Computed values

When A-type Y2O3 (space group P-3m1) is calculated with DFT (PBEsol), the computed band gap is 4.13 eV. Measurements on Y2O3 (cubic, Ia-3) find a band gap of 5.6 eV.

We ran DFT (PBEsol) on Y2FeCoGe4 (space group No. 1) (remark: doubtful: the cells may differ in a second way, such as a distortion that only some of them made, so their differences needn't come from the stated change) and found that its energy relative to the Amm2 order is -15.17 meV/atom.

When Co5Pd (space group P-3m1) (on the lattice of Ir5Pd) is calculated with DFT (r2SCAN), the density of states within about 0.2 eV of the Fermi level is 1.028 states/eV per atom, the spin polarisation near the Fermi level is -70.32 % and the largest spin moment on one atom is 2.104 μB.

We ran DFT (r2SCAN) on a two-dimensional structure of AlSe (isotropic in-plane strain of -2%) and found that its energy relative to the unstrained cell is 8.266 meV/atom and its mean in-plane stress, positive in tension is -2.228 N/m.

When Zr4CoNiGe2Si2 (space group No. 8) is calculated with DFT (r2SCAN), the density of states within about 0.2 eV of the Fermi level is 0.536 states/eV per atom.

We ran PET-MAD-S 1.6 (machine-learned potential) on Ta2GaC (space group R-3m) and found that its energy of formation is -0.55 eV/atom.

We ran DFT-LDA on OsHBr2Cl4 (space group No. 12) and found that its largest spin moment on one atom is 1.622 μB.

When Ti4Ru2NiAl9 (space group P4mm) (+3% uniaxial strain along [001]) is calculated with DFT-LDA, the computed band gap is 0.00 eV.